Computed values

We ran r²SCAN on orthorhombic Y<sub>2</sub>Rh<sub>3</sub>In<sub>5</sub> in #36 and found that its shear modulus is 27 GPa and its Young's modulus is 75 GPa.

We ran PBEsol on orthorhombic La<sub>3</sub>Ni<sub>2</sub>Ge<sub>2</sub> in #57 and found that its shear modulus is 30 GPa and its Young's modulus is 81 GPa.

We ran r2SCAN+rVV10 on orthorhombic ZnBeO<sub>2</sub> in #33 and found that its shear modulus is 88 GPa and its Young's modulus is 227 GPa.

When tetragonal TiMoAl<sub>6</sub> in #123 is calculated with r²SCAN, the shear modulus is 106 GPa and the Young's modulus is 251 GPa.

When orthorhombic TaCuAl in #38 is calculated with r²SCAN, the shear modulus is 112 GPa and the Young's modulus is 280 GPa.

When rhombohedral Sc<sub>4</sub>SbS<sub>3</sub> in #166 is calculated with r2SCAN+rVV10, the shear modulus is 58 GPa and the Young's modulus is 146 GPa.

When orthorhombic La<sub>3</sub>Rh<sub>4</sub>P<sub>4</sub> in #71 is calculated with r²SCAN, the shear modulus is 67 GPa and the Young's modulus is 173 GPa.

We ran r²SCAN on monoclinic Na<sub>2</sub>Bi<sub>4</sub>O<sub>7</sub> in #15 and found that its shear modulus is 12 GPa and its Young's modulus is 28 GPa.

When MnFeGaO4 in Imma is calculated with r2SCAN+U, the shear modulus is 71 GPa and the Young's modulus is 190 GPa.

We ran r²SCAN on monoclinic Na<sub>2</sub>MgSiO<sub>4</sub> in #7 and found that its shear modulus is 38 GPa and its Young's modulus is 98 GPa.

We ran r²SCAN on Ba3Si6O9N4 in P3 and found that its shear modulus is 57 GPa and its Young's modulus is 143 GPa.

When Ag2HgGeTeS3 in Cm is calculated with r2SCAN+rVV10, the shear modulus is 15 GPa and the Young's modulus is 40 GPa.